NiCl2(10-14) with an extra NiCl2 formula unit, reaction Ni(C2H5)* + Cl* → NiCl(C2H5)(g) at the added Ni atom (originally bonded to 4 Cl), 1.44 nm² supercell
functional: rev-vdW-DF2//r2SCAN+rVV10
remark: not checked against measurements; another spin state is close in energy
desorption energy of the etch product: 1.69 eV

surface-fluorinated rutile-type SnO2(110) with an areal F density of 9.3 nm⁻², reaction Sn(DME)* + 4 F* → Sn vacancy + SnF4(DME)(g) (DME = 1,2-dimethoxyethane) at a top Sn atom (originally bonded to 5 O and 1 F), 1.29 nm² supercell
functional: HSE06-D3(BJ)//r2SCAN+rVV10
remark: not checked against measurements; a state may be metastable; sensitive to the slab's thickness
desorption energy of the etch product: 3.27 eV

CuCl (110), reaction Cu(N2H4)* + Cl* → Cu vacancy + CuCl(N2H4)(g) at a top Cu atom (originally bonded to 3 Cl), 1.60 nm² supercell
functional: ωB97M-V//r2SCAN+rVV10
remark: not checked against measurements; the whole slab distorted, so it may not be the real surface
desorption energy of the etch product: 1.87 eV

bare MgO(100), reaction MgCl2(CH3CN)* + 2 H* (on O) → Mg vacancy holding 2 H + MgCl2(CH3CN)(g) at a top Mg atom (originally bonded to 5 O), 1.41 nm² cell
functional: r2SCAN+rVV10
remark: not checked against measurements; a state may be metastable
desorption energy of the etch product: 2.73 eV

fluorinated α-Al2O3(0001), with 10.2 F per nm², reaction Al(PEt3)* + 3 F* → Al vacancy + AlF3(PEt3)(g) at a top Al atom (originally bonded to 3 F and 3 O), in a rebuilt form of the surface, 1.37 nm² cell
functional: rev-vdW-DF2//r2SCAN+rVV10
remark: not checked against measurements; the surface has many rebuilt forms, and lower ones may exist
desorption energy of the etch product: 4.54 eV

α-AlF3(01-12) with one added AlF3 unit, reaction Al(THF)* + 3 F* → AlF3(THF)(g) at the added Al atom (originally bonded to 5 F), 1.92 nm² cell
functional: HSE06-D3(BJ)//r2SCAN+rVV10
remark: not checked against measurements; a state may be metastable
desorption energy of the etch product: 2.48 eV

fluorine-terminated m-HfO2(-111) with a F surface density of 18.3 nm⁻², reaction Hf(SCH3)3* + F* → Hf vacancy + HfF(SCH3)3(g) at a top Hf atom (originally bonded to 6 F; already out on the surface, 6.3 Å from its lattice site), after surface restructuring, in a cell of 1.31 nm²
functional: HSE06-D3(BJ)//r2SCAN+rVV10
remark: not checked against measurements; includes a rearrangement of the surface; the surface has many rebuilt forms, and lower ones may exist; the surface is metastable, as it has a lower form
desorption energy of the etch product: 3.78 eV

CaF2(111), reaction Ca(Me2amd)2* → Ca vacancy + Ca(Me2amd)2(g) (Me2amd = N,N'-dimethylacetamidinate) at a top Ca atom (originally bonded to 7 F), 1.52 nm² cell
functional: ωB97M-V//r2SCAN+rVV10
remark: not checked against measurements; a state may be metastable
desorption energy of the etch product: 4.77 eV

fluorinated bixbyite In2O3(111), F areal density 3.4 × 10¹⁴ cm⁻², reaction In(NH2)* + 2 F* → In vacancy + InF2(NH2)(g) at a top In atom (originally bonded to 3 O and 3 F), 1.78 nm² supercell
functional: rev-vdW-DF2//r2SCAN+rVV10
remark: not checked against measurements
desorption energy of the etch product: 5.32 eV

HfOF2 (amorphous), reaction Hf(TMEDA)* + 4 F* → Hf vacancy + HfF4(TMEDA)(g) (TMEDA = tetramethylethylenediamine) at a top Hf atom (originally bonded to 6 F), 1.39 nm² supercell
functional: RPBE//r2SCAN+rVV10
remark: not checked against measurements; one site of one small amorphous model
desorption energy of the etch product: 0.11 eV

LaCl3 (10-10), reaction La(DME)* + 3 Cl* → La vacancy + LaCl3(DME)(g) (DME = 1,2-dimethoxyethane) at a top La atom (originally bonded to 8 Cl), 1.96 nm² supercell
functional: RPBE//r2SCAN+rVV10
remark: not checked against measurements
desorption energy of the etch product: 1.03 eV

five-coordinate site of GaF3(01-12), reaction Ga(DME)* + 3 F* → Ga vacancy + GaF3(DME)(g) (DME = 1,2-dimethoxyethane) at a top Ga atom (originally bonded to 5 F), 2.01 nm² supercell
functional: rev-vdW-DF2//r2SCAN+rVV10
remark: not checked against measurements
desorption energy of the etch product: 4.07 eV

SnF4 (001), reaction Sn(CH3COO)* + 3 F* → Sn vacancy + SnF3(CH3COO)(g) at a top Sn atom (originally bonded to 6 F), 1.65 nm² supercell
functional: rev-vdW-DF2//r2SCAN+rVV10
remark: not checked against measurements
desorption energy of the etch product: 3.31 eV

MnCl2 (10-14), reaction Mn(CF3COO)* + Cl* → Mn vacancy + MnCl(CF3COO)(g) at a top Mn atom (originally bonded to 5 Cl), 1.58 nm² supercell
functional: r2SCAN+rVV10
remark: not checked against measurements
desorption energy of the etch product: 2.95 eV

sixfold-coordinated site on ScF3(100), reaction ScBr2* + F* → Sc vacancy + ScFBr2(g) at a top Sc atom (originally bonded to 6 F), 1.62 nm² supercell
functional: r2SCAN+rVV10
remark: not checked against measurements; includes a rearrangement of the surface; the vacancy's form may be peculiar to r2SCAN+rVV10
desorption energy of the etch product: 4.79 eV

HfF4 (100), reaction Hf(OiPr)4* → Hf vacancy + Hf(OiPr)4(g) at a top Hf atom (originally bonded to 6 F), 1.52 nm² supercell
functional: ωB97M-V//r2SCAN+rVV10
remark: not checked against measurements; a state may be metastable
desorption energy of the etch product: 4.45 eV